Computed values

Mn3AlAs3 in Pnma / r2SCAN+rVV10 / magnetization M 0.0 μB/atom
HfVO4 in C2/m / r2SCAN+U (remark: the magnetic order is undecided) / magnetization M 0.2 μB/atom
V8WGe in I41/a, (100) surface / r²SCAN / surface energy per unit area 2.6 J m-2
Sr3As2 in P-3m1, non-spin-polarized / r²SCAN / ΔEf -1.3 eV atom⁻¹ [experiment: Sr3As2 (phase not stated): formation enthalpy = -147.3 kcal/mol (298 K)]
CuZn3Fe8O16 in C2 / r2SCAN+U / atomic volume 11 Å3/atom
TiGe3N5 in P2_1/m / r²SCAN (remark: the magnetic order is undecided) / magnetization M 0.0 μB/atom
Ti3MoAl2 in P-3m1 / r²SCAN / shear modulus μ 75.7 GPa / E 194 GPa
ScGeNbO6 in P-31m / r²SCAN / magnetization M 0.0 μB/atom
RhZn3Sb3 in C2/m / r2SCAN+rVV10 / atomic volume 21 Å3/atom
LaTaON2 in Ima2, (011) surface / r2SCAN+rVV10 (remark: may be polar) / surface energy per unit area 1.9 J m-2
Sr6BiFe(BO3)6 in R-3 / r2SCAN+U (remark: the magnetic order is undecided) / magnetization M 0.2 μB/atom
Y4Rh7Ge6 in Im-3m / revTPSS / calculated density 8.77 g/cm3 / electronic DOS g(EF) 0.52 per eV per atom
Fe2Al2Si3 in P4_2 / r²SCAN / magnetization M 0.0 μB/atom
CuCoO2 delafossite / r2SCAN+U / calculated electronic band gap 1.7 eV
Sc3InN4 in P6_3/mmc / r²SCAN / atomic volume 14 Å3/atom
ullmannite-type IrSbSe in P213 / r2SCAN+rVV10 / K0 148 GPa